Computed values

With r²SCAN+rVV10, we obtain for C16H8F3I3N2 (Pc) a nearest neighbours (C–H) of 1.08 Å, a nearest neighbours (C–N) of 1.33 Å, a nearest neighbours (C–F) of 1.34 Å, a nearest neighbours (C–C) of 1.39 Å and a nearest neighbours (C–I) of 2.08 Å.